First-principles data

According to r2SCAN+D3(BJ), a neutral Pt vacancy (site 2 of 4) in Pt2S3Se (P3m1) (36-atom cell) has an average outward displacement of the defect's nearest neighbors of 0.064 Å and a maximum host-atom displacement of 0.411 Å.

At the r2SCAN meta-GGA level, neutral antisite zinc on the antimony sublattice (ZnSb) in CsTlZn₂Sb₂ (P-3m1) (cell size N_atoms = 24) shows an average outward displacement of the defect's nearest neighbors of -0.094 Å and a maximum host-atom displacement of 0.354 Å.

At the r2SCAN+rVV10 level, a neutral V-on-W antisite (site 1 of 2) in W2MoVTe8 (P3m1) (36-atom cell) shows an average outward displacement of the defect's nearest neighbors of -0.035 Å and a maximum host-atom displacement of 0.045 Å.

According to r2SCAN meta-GGA, the neutral palladium vacancy (VPd) (next to 1 Au, 8 Pd and 3 Pt) in PtPd₆Au₂ (C2/m) (cell size N_atoms = 36) has an average outward displacement of the defect's nearest neighbors of -0.054 Å and a maximum host-atom displacement of 0.097 Å.

According to r2SCAN meta-GGA, neutral antisite zirconium on the aluminum sublattice (ZrAl) in ZrTa₂AlC₂ (P6₃/mmc) (cell size N_atoms = 48) has an average outward displacement of the defect's nearest neighbors of 0.045 Å and a maximum host-atom displacement of 0.106 Å.

At the r2SCAN meta-GGA level, the neutral tungsten vacancy (VW) (site 1 of 3) in TaW₅Mo₂ (Pbam) (cell size N_atoms = 32) shows an average outward displacement of the defect's nearest neighbors of -0.020 Å and a maximum host-atom displacement of 0.028 Å.

According to r2SCAN meta-GGA, a neutral Se vacancy (next to 1 Sc and 3 Zn) in ScInZnSe3 (P21/m) (24-atom cell) has an average outward displacement of the defect's nearest neighbors of -0.183 Å and a maximum host-atom displacement of 0.377 Å.

According to r2SCAN+rVV10, the neutral lead vacancy (VPb) in SrPb₂O₂Cl₂ (C2/m) (cell size N_atoms = 28) has an average outward displacement of the defect's nearest neighbors of 0.481 Å and a maximum host-atom displacement of 0.979 Å.